C54-TiSi2(001), restructured from the clean surface, after adsorbing 7.7 S per nm², 1.57 nm² supercell by r²SCAN+rVV10 (remark: a rebuilt layer, which a real surface needn't reach) => mean Bader charge before the modification (lifted surface Ti bonded to 5 S of the added atoms) 1.20 e, mean Bader charge after the modification (lifted surface Ti bonded to 5 S of the added atoms) 1.61 e, mean length of the intact back bonds to Si before the modification (lifted surface Ti bonded to 5 S of the added atoms) 2.591 Å, mean length of the intact back bonds to Si after the modification (lifted surface Ti bonded to 5 S of the added atoms) 2.856 Å
cubic Ir (Fm-3m), [1-12] step on the (110) surface, no reconstruction, monolayer-high, from the (7 5 -1) vicinal surface with 6.6 Å wide terraces by RPBE on rescaled PBEsol geometries (remark: rough, as it depends on the slab's thickness; such dipoles came out smaller than the few measured ones) => step dipole moment per period (positive if it lowers the work function) -0.038 D
*RhF6 → *RhF5 + *F on NH*-precovered Rh(111), 6.0 NH* nm⁻², supercell area of 1.01 nm² by harmonic transition-state theory on rev-vdW-DF2 (remark: this method missed its lab check on clean surfaces' barriers; the layer rearranges into a higher form than its reference, and a lower one may exist; any barrier to entering the layer is left out; may be too fast, as any rise to the separated fragments isn't counted) => log10 of the reaction probability per collision from the gas (300 °C, if the layer doesn't block it) 0.0
vacant O site in amorphous Al–Sn–Zn oxide (Al:Sn:Zn = 1:2:4), O coordination 1 Sn + 3 Zn, mean of 4 sites, Fermi level at EC, versus ½O2 by hybrid DFT (HSE06) (remark: a learned potential made the glass; not checked against measurements) => formation energy (charge 0) 3.45 eV
fluorinated β-Ga2O3(010) bearing 2.9 terminal and 8.7 bridging F per square nanometre, surface Ga atom (bonded to 3 F and 3 O; 1.5 Å below the adsorbate-free surface's top heavy atom) beside reacted HfCl4 (split into Cl3Hf (on F and Ga) and Cl (on Ga)), surface concentration Γ = 0.73 nm⁻² by r²SCAN ΔSCF on r²SCAN+rVV10 geometries (remark: its lab check passed, but had no case like this; the surface is metastable, as it has a lower form; its calibration, in a metal, may not carry over; other products may be lower) => core-level Ga 2p3/2 binding energy (from the vacuum level of the adsorbate-free surface, calibrated to one measured line) 1124.39 eV
AlN (P63mc), Na on Al's site at the threading mixed (a+c) dislocation, Burgers vector 1/3⟨11-23⟩, line along [0001], glide plane (1-100), lowest core structure found, one defect per 10.0 Å of line by DFT (r2SCAN) => distance from Na to its nearest atom (in the bulk, charge -2) 2.18 Å, Löwdin charge of Na (in the bulk, charge -2) 0.81 e
a-InGaZnO (In:Ga:Zn = 1:2:1), In atom (bonded to 6 O; 3.00 Å from the defect) at interstitial H (charge +1; as a hydroxyl; nearest metals Ga at 2.5 Å, Ga at 2.5 Å, Zn at 2.9 Å, In at 3.0 Å and In at 3.9 Å) by HSE06 on r²SCAN geometries (remark: such values missed their lab check, which had only other elements; a learned potential made the glass) => quadrupole coupling C_Q of ¹¹⁵In 229 MHz
beta-Si3N4 (P63/m), Pd on Si's site, charge +1, spin 1/2, about Cs symmetry, nucleus: N with 2 Si at 1.72 to 1.74 Å and 1 Pd at 1.96 Å, 1.96 Å from the atom with the most spin, mean of 2 alike by r²SCAN on HSE06 geometries (remark: in a test radical the isotropic part was over 25% off the all-electron value) => isotropic ¹⁴N hyperfine coupling a 10.2 MHz, axial ¹⁴N hyperfine coupling b (A∥ = a + 2b) 9.72 MHz
step Ru(acac)2(CO)2* → Ru(CH3C(O)CHC(CH2)O)(acac)(CO)2* + H* on an Ru(0001) slab carrying 5.0 preadsorbed CH3 per nm², 1.59 nm² cell, acac: acetylacetonate by rev-vdW-DF2 (remark: this method missed its lab check on clean surfaces' barriers; any barrier to entering the layer is left out) => energy of the transition state relative to the gas-phase reactant -1.36 eV
carbon on the oxygen site near the interface of a-Al2O3 on a-InGaZn4O7, distance from interface 1 into the amorphous Al2O3: 0.3 Å by HISS (remark: one site in one model; a metastable level in HSE06; the same calculation in HSE06 missed its lab check) => transition level above valence band of amorphous InGaZn4O7 (+1/0) 2.70 eV
In_i in amorphous TaC, largest-void insertion with ionic relaxation, mean of the per-site values by RPBE on r²SCAN geometries (remark: the same calculation in r2SCAN missed its lab check; a learned potential made the glass; the glass settled further at some sites; other atoms move most in some hops; some hops don't start from their lowest state; single hops understate the barrier to diffusion) => barrier of the easiest single hop 1.61 eV, solution energy at the easiest hop's saddle (against bulk In) 2.95 eV
gaseous YEt(NH2), name: amido(ethyl)yttrium by ωB97M-V//ωB97X-D3(BJ) (remark: not checked against measurements) => adiabatic ionization energy (the cation is rearranged) 5.17 eV
SnSSe stacked AbC CaB on a SnSe2 layer, its Se side down and S side up (Se-Sn-S), sites labeled bottom to top, uppercase for anions and lowercase for cations, strained to the same lattice parameter by DFT (LDA) (remark: not checked against measurements) => energy relative to AbC AbC stacking 96.25 meV per unit cell, interlayer spacing between the facing atomic planes 3.671 Å, electrostatic potential step (vacuum above minus below) -278.9 mV
cubic Y2O3 (Ia-3), interstitial O, net spin 0 μB at charge +2 and 1 μB at charge +1 by HISS => mass-weighted displacement ΔQ between the charge states (+2/+1) 7.37 amu^½ Å, largest displacement of an atom between the charge states (+2/+1) 1.18 Å
cubic Mo (Im-3m), substitutional Os by RPBE on r²SCAN geometries (remark: not checked against measurements) => solution energy (against bulk Os) 0.52 eV
the reaction Hf(N(CH3)2)3(Cp)* + H* → Hf(N(CH3)2)2(Cp)* + HN(CH3)2* on Hf/N-terminated HfN(100) by rev-vdW-DF2 (remark: this method puts whole depositions too far uphill) => reaction energy (each species adsorbed separately) -0.53 eV
cubic ZrC (Fm-3m), oxygen trapped by the carbon vacancy, O coordinated by 6 Zr, vacancy formation energy included, O from H2O releasing H2, removed C referenced to elemental C by r²SCAN+rVV10 on rescaled r²SCAN geometries (remark: not checked against measurements) => solution energy (without zero-point energy) -2.33 eV, solution energy (with zero-point energy from r2SCAN) -2.57 eV
MgZn3Se4 (P-43m), Gd on Zn's site, an ordered alloy, with the pure elements as reservoirs by r²SCAN with HSE06 band edges (remark: the guest's 4f shell is frozen; not checked against measurements) => formation energy with Fermi level in mid gap -2.01 eV, most stable charge with Fermi level in mid gap 1 e
5-coordinate surface site on α-AlF3(01-12), ligand transfer F* + BBr3 → Br* + BFBr2, which hands Br to a top Al atom (originally bonded to 5 F), 1.92 nm² supercell by ωB97M-V//r²SCAN+rVV10 (remark: not checked against measurements; the ligand ends on another atom) => reaction energy (from the most strongly bound state found to the separated products) 1.23 eV
α-cristobalite SiO2(101) with 4.9 single silanols per nm², C atom (in C2H7NOSb; bonded to 3 H and N; C-N 1.47 Å) of the adsorbed product of the step O-Sb(NMe2)2* + H2O → O-Sb(NMe2)(OH)* + HNMe2 (earlier: Sb(NMe2)3 binds at O-H and loses NMe2 as HNMe2), coverage 0.61 per nm² by HSE06 ΔSCF on r²SCAN+rVV10 geometries (remark: its lab check passed, but had no case like this; the product may have lower forms; less sure, as electrons probably drifted into a level that the hole pulls down) => core-level C 1s binding energy (from the vacuum level of the adsorbate-free surface, calibrated to one measured line) 291.90 eV
PtAl2 (Fm-3m), interstitial B, most stable site, B takes a site of Pt and pushes that atom out, B next to 8 Al, host Pt displaced off the lattice sites, B taken from α-rhombohedral B by r²SCAN+rVV10 on rescaled r²SCAN geometries (remark: not checked against measurements; the lowest interstitial has a host atom off its site, which may take a high barrier to reach; in the undisturbed crystal it would dissolve less, bind to vacancies much more strongly and perhaps move faster) => solution energy (without zero-point energy) 1.36 eV
sphalerite ZnSe, Pb dopant on a Zn site, overall spin moment 0 μB when the defect charge is +2, 1 μB when it is +1 by hybrid DFT (HSE06) => mass-weighted displacement ΔQ between the charge states (+2/+1) 2.63 amu^½ Å, largest displacement of an atom between the charge states (+2/+1) 0.12 Å
B-Nb2O5 (C2/c), B on Nb's site, with the pure elements as reservoirs by r²SCAN with HSE06 band edges (remark: not checked against measurements) => formation energy with Fermi level in mid gap 5.45 eV, most stable charge with Fermi level in mid gap -2 e
Ir_i in amorphous Nb2O5, charge state +3, EF at midgap, averaged over the lowest-energy site of each cell by PBEsol on r²SCAN geometries (remark: not checked against measurements; a learned potential made the glass; the glass settled further in some cells) => solution energy (against bulk Ir) 0.82 eV, solution energy (against a free Ir atom) -7.56 eV